First-principles data

ordered Mg0.75Cd0.25Se (P-43m), at 300 kelvin by r2SCAN+rVV10 -> frequency below which heat is carried in 100 nm grains (50%) 59 cm-1, frequency below which heat is carried in 100 nm grains (90%) 125 cm-1